According to VASP (PBE), the singly negative NV centre with back-site tin in zinc-blende SiC subjected to a lattice strain of (−2, +2, 0) percent has an axial zero-field splitting of 1479 MHz and a rhombic zero-field splitting of 106 MHz.